Computed values

When monoclinic C14H14CoN8O2 in P2_1/c is calculated with r²SCAN+rVV10, the Neel temperature is 46 K, the mean field temperature is 111 K, the Curie Weiss temperature is -111 K, the magnon bandwidth is 19 meV and the fastest magnon speed is 12 km/s.